DFT results

copper vacancy on the (331) face of fcc copper, ideal cut | r2SCAN (remark: this method missed its lab check on pure metals' adatoms) | diffusion barrier Em along [-110] 0.62 eV | diffusion activation energy EA ∥ [-110] (formation plus migration) 0.92 eV | activation energy for migration across [-110] 1.29 eV | Q (E_form + E_mig, diffusion ⊥ [-110]) 1.59 eV